{"compound": "Bi2S3", "space_group": "#166", "system": "sheet, 2 layers thick", "method": "PBE+D3(BJ)", "cleavage energy E_cl [J/m²]": 0.4}
{"compound": "SnCuO2", "space_group": "#99", "system": "sheet, 2 layers thick", "method": "rev-vdW-DF2", "cleavage energy E_cl [J/m²]": 0.3}
{"compound": "BN", "space_group": "#42", "system": "sheet, 3 layers thick", "method": "DFT (LDA)", "cleavage energy E_cl [J/m²]": 0.3}
{"compound": "PbO-type FeTe", "system": "sheet, 4 layers thick", "method": "PBE+D3(BJ)", "cleavage energy E_cl [J/m²]": 0.6}
{"compound": "PtS2", "space_group": "P-3m1", "system": "sheet, 2 layers", "method": "PET-OMat-S+D3(BJ) (machine-learned potential)", "cleavage energy E_cl [J/m²]": 0.6}
{"compound": "TiZrSe4", "space_group": "#10", "system": "sheet, 2 layers thick", "method": "PBE+D3(BJ)", "cleavage energy E_cl [J/m²]": 0.5}
{"compound": "NbSnPtS6", "space_group": "Cm", "system": "sheet, 1 layer", "method": "PBE+D3(BJ)", "cleavage energy E_cl [J/m²]": 0.4}
{"compound": "SnZrSe4", "space_group": "#10", "system": "sheet, 3 layers thick", "method": "PBE+D3(BJ)", "cleavage energy E_cl [J/m²]": 0.4}
{"compound": "GaSbSe2Te", "space_group": "#160", "system": "sheet, 2 layers thick", "method": "MACE-MPA-0+D3(BJ) (machine-learned potential)", "cleavage energy E_cl [J/m²]": 0.5}
{"compound": "BiTeCl", "space_group": "#186", "system": "sheet, 1 layer thick", "method": "PBE+D3(BJ)", "cleavage energy E_cl [J/m²]": 0.3}
{"compound": "MoWSe4", "space_group": "#51", "system": "sheet, 1 layer thick", "method": "PBE+D3(BJ)", "cleavage energy E_cl [J/m²]": 0.6}
{"compound": "α-SnO", "space_group": "#129", "system": "sheet, 2 layers thick", "method": "PBE+D3(BJ)", "cleavage energy E_cl [J/m²]": 0.6}
{"compound": "As2Se3", "space_group": "C2/m", "system": "sheet, 4 layers", "method": "PET-OMAD-S+D3(BJ) (machine-learned potential)", "cleavage energy E_cl [J/m²]": 0.8}
{"compound": "2H-PbI2", "space_group": "P-3m1", "system": "sheet, 1 layer", "method": "DFT (LDA)", "cleavage energy E_cl [J/m²]": 0.2}
{"compound": "Zr2HfSe6", "space_group": "#162", "system": "sheet, 2 layers thick", "method": "PET-OMat-S+D3(BJ) (machine-learned potential)", "cleavage energy E_cl [J/m²]": 0.5}
{"compound": "ZrPI", "space_group": "#156", "system": "sheet, 2 layers thick", "method": "PET-OMat-S+D3(BJ) (machine-learned potential)", "cleavage energy E_cl [J/m²]": 0.5}